First-principles data

compound; symmetry; system; functional; remark; result
the Ta adatom on Al-terminated D022 Al3Ta(101); -; ideal cut, lowest-energy termination; PBEsol + transition-state theory with r2SCAN vibrations; "the same calculation in r2SCAN missed its lab check on pure metals' adatoms; its lowest form is Ta on Al's site plus Al adatom; a lower path may exist; this ideal face wouldn't be stable in equilibrium"; "log10 D_defect (cm²/s) at 300 °C, ∥ [010] -16.1; log10 of the surface diffusion coefficient for mass transport times layer thickness, δD_s in cm³/s, at 100 °C along [010] for the stoichiometric crystal -34.8; log10 of the surface diffusion coefficient for mass transport times layer thickness, δD_s in cm³/s, at 300 °C along [010] for the stoichiometric crystal -26.4; log10 of the surface diffusion coefficient for mass transport times layer thickness, δD_s in cm³/s, at 400 °C along [010] for the stoichiometric crystal -24.1"
fluorinated β-Ga2O3(010) with 11.6×10¹⁴ F/cm²; -; reaction Ga(SCH3)2* + F* + CH3SH(g) → Ga(SCH3)3* + HF(g) at a top Ga atom (originally bonded to 3 F and 2 O), 1.37 nm² cell; rev-vdW-DF2//r2SCAN+rVV10; "not checked against measurements; a state may be metastable; the surface is metastable, as it has a lower form"; reaction energy of the ligand's uptake 0.17 eV
RuSi; Pm-3m; in tension along [110], other stresses relaxed; r2SCAN; -; "relative change in volume ΔV/V_0 under 1% tensile strain 0.3 %; relative change in volume ΔV/V_0 under 2.5% tensile strain 0.9 %; relative change in volume ΔV/V_0 under 5% tensile strain 2.1 %"
gas-phase dissociation Al(C5Me5)Me2⁺ → Al(C5Me5)Me + CH3⁺; -; -; ωB97M-V//ωB97X-D3(BJ); not checked against measurements; dissociation energy (T = 0 K) 6.16 eV